A P-for-O substitution in alpha-Al₂O₃ was studied in r2SCAN, where its Bader charge of the P atom in charge state -1 equals -2.29 e. Within r2SCAN, wurtzite-type AlN with zinc substituted on 8.33% and zirconium on 8.33% of the cation sites ((0001) film, +3% biaxial strain, one Al₄₀Zn₄Zr₄N₄₈ SQS) (remark: not checked against measurements) is found to have a longitudinal wave velocity along the c axis at constant electric displacement of 9.00 km/s. the gas-phase dissociative electron attachment e⁻ + InMe2(CF3) → InMe(CF3) + CH3⁻ was studied in B2GP-PLYP-D3(BJ)//ωB97X-D3(BJ) (remark: not checked against measurements), where its thermochemical threshold at 0 K equals 2.69 eV. gaseous Ph (name: phenyl radical) was studied in PBE0-D3(BJ)//ωB97X-D3(BJ), where its adiabatic ionization potential equals 8.25 eV. Within r²SCAN + a Boltzmann size-effect model, the molybdenum cobalt boride Mo₂CoB₂ (Immm, No. 71) ((010) single crystal, transport along [100], fully diffuse surface scattering (p = 0)) (remark: not checked against measurements; its bulk resistivity comes from a calculation that missed its lab check) is found to have a resistivity at 295 K for a film thickness of 5 nm of 32.2 μΩ cm, a resistivity at 295 K for a film thickness of 10 nm of 26.2 μΩ cm and a resistivity at 295 K for a film thickness of 20 nm of 23.2 μΩ cm. A complex of a missing Ti atom and an Au-for-Ti substitution in C54 TiSi₂ (at the global minimum of its migration energy profile) was studied in RPBE (remark: a rival form or path lies close; not checked against measurements), where its algebraically smallest eigenvalue of Pij, the elastic dipole tensor (positive if the crystal expands) equals -4.8 eV, its intermediate eigenvalue of the elastic dipole tensor (positive for lattice expansion) equals 0.2 eV and its largest principal value of the elastic dipole tensor (positive for lattice expansion) equals 4.4 eV. Within r²SCAN on r²SCAN+rVV10 geometries, an N atom (in C8H25N4Zr; bonded to H, 2 C and Zr) of reacted Zr(NMe2)4 (turned into C8H25N4Zr (with H from the slab, on Ga and O)) on amorphous InGaZnO₄ with 6.9 OH groups/nm² (surface coverage 0.86 nm⁻²) (remark: one small patch, and a learned potential made the glass; the surface is metastable, as it has a lower form; other products may be lower) is found to have a Bader charge on N in the ground state of -1.20 e, a net Bader charge of the core-ionized nitrogen atom, core-hole charge included of -1.22 e and an increase in the adsorbate's Bader electron population with the core hole (an overestimate of the charge transfer) of 0.12. Within r²SCAN+rVV10, polar Pca2₁ ZrO₂ with cation-site fractions of 6.25% Y and 6.25% Nb (stress-free, one Zr₂₈Y₂Nb₂O₆₄ SQS, homogeneous ferroelectric reversal, oxygen shifting across the cation planes via the Pbcm phase) is found to have a volume per cation at the transition state of 33.21 Å³ and a calculated VBM–CBM gap (at the transition state) of 3.7 eV. Within HSE06 on r²SCAN geometries, an O atom (bonded to 4 In; 3.96 Å from the defect) at interstitial H (charge -1; as H on metal; nearest metals In at 1.9 Å, In at 2.1 Å, In at 2.9 Å, In at 3.2 Å and In at 3.7 Å) in amorphous In-Ga-Zn oxide (In:Ga:Zn = 3:1:1) (remark: such values missed their lab check; a learned potential made the glass; usually not the lowest form at this charge; includes a lasting rearrangement of the glass) is found to have a ¹⁷O quadrupole coupling C_Q (eQV_zz/h) of 3.19 MHz. Diffusion of Nb-site Pt via Nb vacancies in Nb (path: the lowest for long-range travel) was studied in RPBE (remark: an unconfirmed saddle; the same calculation in PBEsol missed its lab check), where its volume of migration, defined as +∂Em/∂p equals 1.4 Å³, its strain derivative of the migration barrier for biaxial strain in the (110) plane (tensile positive), minimum over orientations equals -51 meV/%, its biaxial strain sensitivity of the activation energy for migration, (110) plane, tension positive, signed maximum over orientations equals 36 meV/% and its dE_m/dε (uniaxial stress ∥ [100], tensile ε > 0) equals -4 meV/%. The reaction Si-O + HF → Si-F + H-O of one molecule with one Si-O bond in densified amorphous SiO2 (at one 1.62 Å bond picked as typical, with the attacked Si bonded to 4 O, and the leaving O to 2 Si at an angle of 139° to the bond) was studied in r²SCAN on r²SCAN+rVV10 geometries (remark: barely checked against measurements; the glass is a bond-switching model; probably about 0.2 eV too low, to judge by coupled cluster on molecules; the attacked bond doesn't fully break), where its transition-state energy relative to the gas-phase molecule and pristine glass equals 1.21 eV and its barrier height from the molecule's lowest-energy configuration adjacent to the bond equals 1.12 eV. Within B2GP-PLYP-D3(BJ)//ωB97X-D3(BJ), gaseous IrI4 (name: iridium tetraiodide) (remark: not checked against measurements; a ground state's spin is unsure) is found to have an adiabatic electron affinity Eea of 3.54 eV. a freestanding (111)-oriented ZrO₂ thin film 2 cation layers thick, cut from the ferroelectric orthorhombic Pca2_1 phase (46 Å² surface cell, each face with 4 O replaced at 2 F per O, polar along [001], faces identified by polarization as cut) was studied in r²SCAN+rVV10 (remark: not checked against measurements; the film left that phase as it relaxed, and what it became depends on the search; the phase may yet survive in DFT), where its excess stress per surface in the direction of the 7.17 Å cell edge (positive values tensile) equals 0.24 N/m, its half the slab's total excess 2D stress perpendicular to the 7.17 Å lattice vector (tensile positive) equals 0.31 N/m and its magnitude of the excess shear stress per face along the 7.17 Å cell edge equals 0.56 N/m. Randomly placed Nb vacancies in Al3Nb (I4/mmm) (D022 structure, 12.0 per 100 lattice sites, or 48% of the Nb sites, atoms at rest, averaged over directions) was studied in r²SCAN + Kubo-Greenwood on PBEsol geometries (remark: not checked against measurements; unreliable and perhaps mostly an artifact, as the method gives even the perfect crystal a sizable resistivity; the host has few or slow carriers, so it may be off severalfold; a cell changed shape, which a film might not allow), where its residual (zero-temperature) resistivity equals 176 μΩ cm and its ρ_res/c (c = defect concentration) equals 15 μΩ cm per % of sites. the elementary step SiBr₂Cl₂* → SiBr₂Cl* + Cl* on Si-terminated MoSi₂(101̄1) (hexagonal phase) was studied in RPBE//rev-vdW-DF2, where its saddle-point energy with respect to the gaseous reactant equals 1.29 eV. Within r²SCAN+rVV10, monoclinic HfO₂ (P21/c) with compensating vacancies on 3.12% of the O sites and 12.5 cat.% Al successively filling adjacent cation planes perpendicular to the b axis of the polar phase (Hf₂₈Al₄O₆₂ cell at its equilibrium lattice parameters) is found to have an effective coordination number (ECN) of Al of 4.5, an average bond length of Al of 1.847 angstrom, an effective coordination number (ECN) of Hf of 6.5, an average bond length of Hf of 2.114 angstrom, an effective coordination number (ECN) of O of 3.2 and an average bond length of O of 2.075 angstrom.